{"compound": "SrAl2O4", "space_group": "P21", "method": "r2SCAN, with faces that a learned potential relaxed and DFT didn't", "formation energy of a 5 nm particle, from slabs that a learned potential relaxed and DFT didn't [eV per atom]": -3.152}
{"compound": "Ni2Pt3", "space_group": "P-1", "method": "r2SCAN", "formation energy [eV/atom]": -0.09}